Simulation summary

formula  symmetry  case  theory  result
PdSr₂O₃(010) slab  Immm, #71  6.0 Å thick film  DFT (r2SCAN)  work function 3.57 eV
RuOsP₄  P2₁/c, #14  -  PET-OMat-S (machine-learned potential)  volume 14.9 Å³/atom
TaGeSi(0001) slab  P3₂12, #153  11.1 Å thick film  DFT (PBEsol)  work function 4.32 eV
TaScO₄(100) slab  Cmmm, #65  13.3 Å thick film  DFT (PBEsol)  mean distance to the nearest neighbour 1.916 Å; distance between the film's outermost nuclei 13.04 Å; shortest distance between two atoms 1.801 Å
NbTaLi₂O₆  R3, #146  neutral missing niobium atom (v(Nb)), 40-atom supercell  DFT (PBEsol)  mean outward shift of the defect site's first shell of neighbours 0.277 Å; largest shift of a host atom 0.666 Å
CeS  Fm-3m  (110) surface, 4.0 Å film  SevenNet-0 (machine-learned potential)  surface energy 1.05 J/m2
NiIr3  Pm-3m  -  DFT (PBE)  magnetic moment 0.39 μB/atom
TiZrCS(11-20) slab  R3m, #160  10.0 Å thick film  RPBE  work function 3.25 eV